Calculated properties

r²SCAN ΔSCF on r²SCAN+rVV10 geometries run on (111)-oriented bixbyite In2O3 with a bare surface, surface In atom (bonded to 5 O, and to O of the adsorbate; 1.2 Å below the adsorbate-free surface's top heavy atom; one of 2 alike) beside intact adsorbed hexafluoroacetylacetone (enol), surface coverage 0.56 nm⁻² (remark: its lab check passed, but had no case like this; its calibration, in a metal, may not carry over) finished: core-level In 3d5/2 binding energy (from the vacuum level of the adsorbate-free surface, calibrated to one measured line) = 449.51 eV